First-principles data

At the r2SCAN+rVV10 level, Co_Bi in Bi₂Se₃O₁₀ (C2/c) (1 in 4) shows a net μ_spin per cell of 4 μB and a largest local spin magnetic moment μ_spin of 2.951 μB. According to DFT-r2SCAN, Sb_Sn (site 3 of 3) in Sn₆Mn₆Sc (P6/mmm) (1 in 18) (remark: doubtful) has a net μ_spin per cell of 59.13 μB. At the DFT-r2SCAN level, Cl_O (next to 1 Ta) in VTa₂O₆ (C2/m) (1 in 24) (remark: doubtful: the cells may be in different spin or electronic states, so their differences needn't come from the stated change) shows a net μ_spin per cell of 11 μB. According to DFT-HSE06, In_Cd (site 7 of 7) in Cd₇Se₅Te₂ (R3m) (1 in 21) (remark: doubtful) has a net μ_spin per cell of 0.000 μB and a largest local spin magnetic moment μ_spin of 0.000 μB. According to DFT-HSE06, Co_Ni in Ni₂GdO₄ (I4₁/a) (1 in 8) has a net μ_spin per cell of 33 μB and a largest local spin magnetic moment μ_spin of 6.944 μB. At the r2SCAN+D3(BJ)-ATM level, Lu_Y (6-fold site) in RuY₃O₇ (C222₁) (1 in 12) (remark: not the ground state) shows a net μ_spin per cell of 12 μB and a largest local spin magnetic moment μ_spin of 1.781 μB. According to r2SCAN+D3(BJ)-ATM, Pd_Lu in VLuO₄ (C2/c) (1 in 4) has a net μ_spin per cell of 1 μB and a largest local spin magnetic moment μ_spin of 0.584 μB. At the DFT-r2SCAN level, a neutral Tl vacancy (site 3 of 3) in Tl3TiOF5 (P1) (30-atom cell) shows a net μ_spin per cell of 1 μB and a largest local spin magnetic moment μ_spin of 0.233 μB.